First-principles data

PET-MAD-S 1.6 (machine-learned potential) gives NaLiGeF6 (P312, trigonal) a compression modulus of 39 GPa.

DFT-PBEsol predicts that ordered Mg0.6Zn0.4O (C2/m, monoclinic) has a compression modulus of 168 GPa.

DFT-PBEsol predicts that ordered Hf0.5Ti1.5P (I4mm, tetragonal) has a compression modulus of 167 GPa.

DFT-PBEsol predicts that InGaTe2 (Pmn21) has a compression modulus of 33 GPa.